First-principles data

With HSE06//r²SCAN+rVV10, we obtain for the reaction HF(g) → HF(surface, split or whole) on HF-treated bixbyite In2O3(111) (bare before treatment, 5.1 HF/nm² adsorbed) (surface unit cell of 1.78 nm²) (remark: not checked against measurements; a rebuilt layer, which a real surface needn't reach) an integral reaction energy at this coverage, averaged from zero coverage of -1.30 eV and a ΔEr averaged over the coverage interval starting at 3.4 nm⁻² and ending at this coverage of -1.02 eV.
With RPBE//r²SCAN+rVV10, we obtain for the reaction 1/2 Cl2(g) → Cl(surface) on Mo(100) surface carrying 15.2 adsorbed chlorine atoms per nm², with no termination before adsorption (surface unit cell of 0.79 nm²) (remark: r2SCAN+rVV10 missed its lab check; a rebuilt layer, which a real surface needn't reach; r2SCAN+rVV10's magnetism here may be an artefact) an integral reaction energy at this coverage, averaged from zero coverage of -1.71 eV and a ΔEr averaged over the coverage interval starting at 10.1 nm⁻² and ending at this coverage of -0.57 eV.
With RPBE//r²SCAN+rVV10, we obtain for the reaction 1/2 Cl2(g) → Cl(surface) on Pd(110) surface carrying 7.0 adsorbed chlorine atoms per nm², with no termination before adsorption (surface unit cell of 0.86 nm²) (remark: r2SCAN+rVV10 missed its lab check; its electronic state is in doubt; r2SCAN+rVV10's magnetism here may be an artefact) an integral reaction energy at this coverage, averaged from zero coverage of -1.21 eV and a ΔEr averaged over the coverage interval starting at 4.7 nm⁻² and ending at this coverage of -0.75 eV.
Calculations on the reaction OH(surface) + HBr(g) → Br(surface) + H2O(g) on hydroxylated monoclinic ZrO2(-111), with 4.5 bridging OH per nm², after replacing 0.8 OH per nm² by Br (1.33 nm² cell) with r²SCAN+rVV10 (remark: not checked against measurements) yield an integral reaction energy at this coverage, averaged from zero coverage of -0.75 eV.
Calculations on the reaction HCl(g) → HCl(surface, split or whole) on restructured amorphous SiO2 surface bearing OH groups following uptake of 2.8 HCl per nm² (surface unit cell of 1.45 nm²) with rev-vdW-DF2//r²SCAN+rVV10 (remark: not checked against measurements; a rebuilt layer, which a real surface needn't reach; one patch of a glass that a learned potential made) yield an integral reaction energy at this coverage, averaged from zero coverage of -0.51 eV and a ΔEr averaged over the coverage interval starting at 1.4 nm⁻² and ending at this coverage of -0.38 eV.
Calculations on the reaction OH(surface) + HCl(g) → Cl(surface) + H2O(g) on 4H-SiC(0001), with one OH on each top Si atom, after replacing 6.1 OH per nm² by Cl (0.98 nm² cell) with rev-vdW-DF2//r²SCAN+rVV10 (remark: r2SCAN+rVV10 missed its lab check on metals; on the hexagonally stacked one of this polytype's two terraces; the starting surface has a lower form) yield an integral reaction energy at this coverage, averaged from zero coverage of 0.44 eV and a ΔEr averaged over the coverage interval starting at 3.1 nm⁻² and ending at this coverage of 0.49 eV.
With r²SCAN+rVV10, we obtain for the reaction HCl(g) → Cl(surface) + 1/2 H2(g) on initially bare Ag(100), after adsorbing 12.0 Cl per nm² (1.33 nm² cell) (remark: this method missed its lab check; a rebuilt layer, which a real surface needn't reach) an integral reaction energy at this coverage, averaged from zero coverage of -0.70 eV.
Calculations on the reaction 2 N(surface) + 3/2 O2(g) → 3 O(surface) + N2(g) on (10-10)-oriented β-Si3N4 whose initially bare surface has lost 2 N and gained 3 O at each of 4.5 sites per nm² (surface unit cell of 1.32 nm²) with HSE06//r²SCAN+rVV10 (remark: not checked against measurements; a rebuilt layer, which a real surface needn't reach; the slab may be too thin) yield an integral reaction energy at this coverage, averaged from zero coverage of -12.00 eV.
With RPBE//r²SCAN+rVV10, we obtain for the reaction 1/2 O2(g) → O(surface) on Ru(10-10) surface carrying 13.1 adsorbed oxygen atoms per nm², with no termination before adsorption (surface unit cell of 0.92 nm²) (remark: r2SCAN+rVV10 missed its lab check; r2SCAN+rVV10's magnetism here may be an artefact) an integral reaction energy at this coverage, averaged from zero coverage of -1.90 eV and a ΔEr averaged over the coverage interval starting at 8.7 nm⁻² and ending at this coverage of -1.17 eV.
Calculations on the reaction OH(surface) + 1/2 Cl2(g) → Cl(surface) + 1/2 O2(g) + 1/2 H2(g) on a-HfO2 (initially 6.7 OH/nm²) with 1.7 OH/nm² replaced by Cl (surface unit cell of 1.20 nm²) with RPBE//r²SCAN+rVV10 (remark: not checked against measurements; a rebuilt layer, which a real surface needn't reach; one patch of a glass that a learned potential made) yield an integral reaction energy at this coverage, averaged from zero coverage of 0.95 eV.
Calculations on the reaction O(surface) + Br2(g) → 2 Br(surface) + 1/2 O2(g) on initially clean a-InGaZnO4 after O → 2 Br exchange at 1.7 O sites per nm² (surface unit cell of 1.16 nm²) with RPBE//r²SCAN+rVV10 (remark: not checked against measurements; one patch of a glass that a learned potential made) yield an integral reaction energy at this coverage, averaged from zero coverage of -0.94 eV.
Calculations on the reaction O(surface) + F2(g) → 2 F(surface) + 1/2 O2(g) on F-containing a-Al2O3 after O → 2 F exchange at 3.6 O/nm² (rearranged structure) (surface unit cell of 1.11 nm²) with RPBE//r²SCAN+rVV10 (remark: not checked against measurements; a rebuilt layer, which a real surface needn't reach; one patch of a glass that a learned potential made) yield an integral reaction energy at this coverage, averaged from zero coverage of -4.22 eV.
Calculations on the reaction N(g) → N(surface) on NiAl(110) + 1.1 N/nm² (adsorbed on the bare surface) (surface unit cell of 0.92 nm²) with r²SCAN+rVV10 (remark: this method missed its lab check) yield an integral reaction energy at this coverage, averaged from zero coverage of -5.33 eV.
With RPBE//r²SCAN+rVV10, we obtain for the reaction O(surface) + 2 HF(g) → 2 F(surface) + H2O(g) on α-MoO3(010) (initially bare) after replacement of 3.1 O/nm² with 2 F per O (surface unit cell of 1.29 nm²) (remark: not checked against measurements; a rebuilt layer, which a real surface needn't reach; the slab may be too thin) an integral reaction energy at this coverage, averaged from zero coverage of -0.37 eV and a ΔEr averaged over the coverage interval starting at 1.5 nm⁻² and ending at this coverage of -0.64 eV.
With rev-vdW-DF2//r²SCAN+rVV10, we obtain for the reaction H(surface) + HBr(g) → Br(surface) + H2(g) on Si(110), H-capped at every top Si atom, with Br in place of 2.4 H per nm² (surface unit cell of 1.25 nm²) (remark: r2SCAN+rVV10 missed its lab check on metals) an integral reaction energy at this coverage, averaged from zero coverage of -0.88 eV and a ΔEr averaged over the coverage interval starting at 0.8 nm⁻² and ending at this coverage of -0.88 eV.
Calculations on the reaction 1/2 H2(g) → H(surface) on Ni(100) surface carrying 25.0 adsorbed hydrogen atoms per nm², with no termination before adsorption (surface unit cell of 0.96 nm²) with RPBE//r²SCAN+rVV10 (remark: r2SCAN+rVV10 missed its lab check; a rebuilt layer, which a real surface needn't reach; its electronic state is in doubt) yield an integral reaction energy at this coverage, averaged from zero coverage of -0.19 eV and a ΔEr averaged over the coverage interval starting at 16.6 nm⁻² and ending at this coverage of 0.18 eV.
With RPBE//r²SCAN+rVV10, we obtain for the reaction Br(g) → Br(surface) on initially bare Si0.5Ge0.5(100), with buckled dimers (p(2×2)), after adsorbing 6.5 Br per nm² (surface unit cell of 1.23 nm²) (remark: r2SCAN+rVV10 missed its lab check on metals; one random arrangement of the alloy) an integral reaction energy at this coverage, averaged from zero coverage of -2.75 eV.
With rev-vdW-DF2//r²SCAN+rVV10, we obtain for the reaction O(surface) + 2 HF(g) → 2 F(surface) + H2O(g) on rearranged bare (010) surface of β-Ga2O3 after fluorine replaces 5.1 oxygen atoms per square nanometer in a ratio of 2 F to one O (surface unit cell of 1.37 nm²) (remark: not checked against measurements; a rebuilt layer, which a real surface needn't reach) an integral reaction energy at this coverage, averaged from zero coverage of -1.83 eV and a ΔEr averaged over the coverage interval starting at 2.9 nm⁻² and ending at this coverage of -1.78 eV.
Calculations on the reaction HCl(g) → Cl(surface) + 1/2 H2(g) on initially bare InP(110), after adsorbing 1.4 Cl per nm² (1.47 nm² cell) with rev-vdW-DF2//r²SCAN+rVV10 (remark: r2SCAN+rVV10 missed its lab check on metals) yield an integral reaction energy at this coverage, averaged from zero coverage of -0.70 eV.
With r²SCAN+rVV10, we obtain for the reaction HBr(g) → Br(surface) + 1/2 H2(g) on Br adsorbed on clean Ge(100)-p(2×2) with tilted dimers, 12.5 atoms/nm² (surface unit cell of 1.28 nm²) (remark: this method missed its lab check on metals; a rebuilt layer, which a real surface needn't reach) an integral reaction energy at this coverage, averaged from zero coverage of -0.97 eV.
Calculations on the reaction O(g) → O(surface) on W(110) surface carrying 14.2 adsorbed oxygen atoms per nm², with no termination before adsorption (surface unit cell of 0.85 nm²) with r²SCAN+rVV10 (remark: this method missed its lab check) yield an integral reaction energy at this coverage, averaged from zero coverage of -7.07 eV.
With RPBE//r²SCAN+rVV10, we obtain for the reaction H(g) → H(surface) on Al(110) surface carrying 13.3 adsorbed hydrogen atoms per nm², with no termination before adsorption (surface unit cell of 0.90 nm²) (remark: r2SCAN+rVV10 missed its lab check; a rebuilt layer, which a real surface needn't reach) an integral reaction energy at this coverage, averaged from zero coverage of -2.17 eV.
Calculations on the reaction H2O(g) → O(surface) + H2(g) on diamond (100) surface, initially bare with (2×1) symmetric dimers, with 4.0 × 10¹⁴ O atoms/cm² adsorbed (surface unit cell of 1.01 nm²) with HSE06//r²SCAN+rVV10 (remark: r2SCAN+rVV10 missed its lab check on metals; a rebuilt layer, which a real surface needn't reach; r2SCAN+rVV10's magnetism here may be an artefact) yield an integral reaction energy at this coverage, averaged from zero coverage of -0.22 eV.
Calculations on the reaction 1/2 O2(g) → O(surface) on Rh(100) surface carrying 3.5 adsorbed oxygen atoms per nm², with no termination before adsorption (surface unit cell of 1.15 nm²) with r²SCAN+rVV10 (remark: this method missed its lab check; its electronic state is in doubt) yield an integral reaction energy at this coverage, averaged from zero coverage of -2.33 eV and a ΔEr averaged over the coverage interval starting at 0.9 nm⁻² and ending at this coverage of -2.34 eV.
With rev-vdW-DF2//r²SCAN+rVV10, we obtain for the reaction O(surface) + F2(g) → 2 F(surface) + 1/2 O2(g) on rearranged fluorinated wurtzite-type ZnO(10-10) with surface F, after 2-for-1 replacement of oxygen by fluorine (1.5 O replaced per nm²) (surface unit cell of 1.34 nm²) (remark: not checked against measurements; a rebuilt layer, which a real surface needn't reach) an integral reaction energy at this coverage, averaged from zero coverage of -4.28 eV.
With RPBE//r²SCAN+rVV10, we obtain for the reaction 1/2 Cl2(g) → Cl(surface) on Cu(111) surface carrying 18.2 adsorbed chlorine atoms per nm², with no termination before adsorption (surface unit cell of 0.66 nm²) (remark: r2SCAN+rVV10 missed its lab check; a rebuilt layer, which a real surface needn't reach; r2SCAN+rVV10's magnetism here may be an artefact) an integral reaction energy at this coverage, averaged from zero coverage of -0.92 eV and a ΔEr averaged over the coverage interval starting at 13.7 nm⁻² and ending at this coverage of -0.59 eV.
With rev-vdW-DF2//r²SCAN+rVV10, we obtain for the reaction N(surface) + 1/2 O2(g) → O(surface) + 1/2 N2(g) on initially bare TiN(100), after replacing 5.6 N per nm² by O (0.71 nm² cell) (remark: not checked against measurements) an integral reaction energy at this coverage, averaged from zero coverage of -2.01 eV.
Calculations on the reaction O(surface) + 2 HCl(g) → 2 Cl(surface) + H2O(g) on initially clean (100) surface of MgO after 5.7 O per nm² have each been replaced by 2 Cl (surface unit cell of 1.41 nm²) with rev-vdW-DF2//r²SCAN+rVV10 (remark: not checked against measurements; a rebuilt layer, which a real surface needn't reach) yield an integral reaction energy at this coverage, averaged from zero coverage of -0.94 eV and a ΔEr averaged over the coverage interval starting at 2.8 nm⁻² and ending at this coverage of -0.88 eV.
Calculations on the reaction NH2(surface) + HF(g) → F(surface) + NH3(g) on NH2/NH3-terminated AlN(0001) (3:1, one ligand on every top Al) after NH2-to-F exchange at 3.0 sites/nm² (surface unit cell of 1.00 nm²) with RPBE//r²SCAN+rVV10 (remark: not checked against measurements; the polar slab has an unscreened field) yield an integral reaction energy at this coverage, averaged from zero coverage of -1.85 eV and a ΔEr averaged over the coverage interval starting at 1.0 nm⁻² and ending at this coverage of -1.80 eV.
With r²SCAN+rVV10, we obtain for the reaction O(surface) + Cl2(g) → 2 Cl(surface) + 1/2 O2(g) on anatase TiO2(101) following replacement of oxygen by chlorine on the bare surface, 0.9 O/nm² removed and 2 Cl added per O (surface unit cell of 1.16 nm²) (remark: not checked against measurements) an integral reaction energy at this coverage, averaged from zero coverage of -0.46 eV.
Calculations on the reaction 1/2 Br2(g) → Br(surface) on initially bare Au(100), after adsorbing 8.9 Br per nm² (1.34 nm² cell) with r²SCAN+rVV10 (remark: this method missed its lab check; a rebuilt layer, which a real surface needn't reach) yield an integral reaction energy at this coverage, averaged from zero coverage of -1.12 eV and a ΔEr averaged over the coverage interval starting at 5.9 nm⁻² and ending at this coverage of -0.40 eV.
Calculations on the reaction O(surface) + 2 HCl(g) → 2 Cl(surface) + H2O(g) on initially clean bixbyite Y2O3(111) with 6.2 O atoms per nm² each replaced by 2 Cl (surface unit cell of 1.94 nm²) with rev-vdW-DF2//r²SCAN+rVV10 (remark: not checked against measurements; a rebuilt layer, which a real surface needn't reach) yield an integral reaction energy at this coverage, averaged from zero coverage of -1.99 eV and a ΔEr averaged over the coverage interval starting at 4.6 nm⁻² and ending at this coverage of -0.68 eV.